{"formula": "Pt(MeCp)(CH3) adsorbed on Pt(111)", "xc": "rev-vdW-DF2", "q_ads (Bader) [e]": 0.23, "work function change upon adsorption at one adsorbate per 1.29 nm² [eV]": -1.22, "highest-frequency harmonic mode of the adsorbate [1/cm]": 3047}